First-principles data

crystal, symmetry, case, theory, remark, E_form [eV]
CaY8, I4/mmm, "neutral Y vacancy defect (next to 2 Ca and 10 Y), Y-rich limit, 27-atom supercell", r²SCAN, -, 1.53
NaBa3Ta2O9, P-3m1, "neutral Ba vacancy defect (site 1 of 2), 30-atom cell, chemical potentials of the pure elements", PET-OMat-S (machine-learned potential), -, 7.68
Mn2SCl2, C2/m, "neutral S vacancy defect, 30-atom cell, chemical potentials of the pure elements", r²SCAN, doubtful: it includes the strain energy of another functional's geometry, 4.13
ZrReSe4, P-1, "neutral Re vacancy, 36-atom cell, from the pure elements", rVV10, -, 2.21
Mg5AgIn4, P4/mmm, "neutral Ag vacancy defect, 40-atom cell, chemical potentials of the pure elements", PET-OMAD-S (machine-learned potential), -, 0.85
Ca2ScPt4Si3, C222, "neutral O interstitial defect, 30-atom cell, chemical potentials of the pure elements", GGA-PBEsol, -, -3.03
Ga7P4As3, Cm, "neutral Ga vacancy defect (site 6 of 7), 42-atom cell, chemical potentials of the pure elements", LDA, doubtful: it includes the strain energy of another functional's geometry, 4.17
Y3AgIn5, P31m, "neutral interstitial In, 27-atom cell, chemical potentials of the pure elements", r²SCAN, -, 2.58
LaCrP2O8, P-3, "neutral O vacancy defect (3-fold site), 36-atom cell, chemical potentials of the pure elements", HSE, doubtful: it includes the strain energy of another functional's geometry, 4.47
Ca3Ag8Ga, Cm, "neutral Ag vacancy defect (site 2 of 4), 36-atom cell, chemical potentials of the pure elements", OFR2, doubtful: it includes the strain energy of another functional's geometry, 1.02
Pt9Cu2In, P4/mmm, "neutral Pt vacancy defect (site 3 of 4), 24-atom cell, chemical potentials of the pure elements", MACE-MPA-0 (machine-learned potential), -, 1.55
Ag7Cu, I4/mmm, "neutral interstitial Cu, Ag-rich limit, 32-atom supercell", PET-OMat-S (machine-learned potential), -, 1.23
In5Sn2, C2/m, "neutral Sn vacancy defect, In-rich limit, 28-atom supercell", r²SCAN, -, 0.09
Cr2TiZr2N5, R3m, "neutral Zr vacancy defect (site 1 of 2), 40-atom cell, chemical potentials of the pure elements", GGA-PBEsol, not the ground state, 3.54
Ca2GeP2, Cmc2_1, "neutral interstitial P, 30-atom cell, chemical potentials of the pure elements", PET-OMAD-S (machine-learned potential), -, 1.16
PdNi3Au3In3, P3m1, "neutral Ni vacancy defect (next to 5 Au, 3 In and 3 Ni), 30-atom cell, chemical potentials of the pure elements", r²SCAN, -, 0.37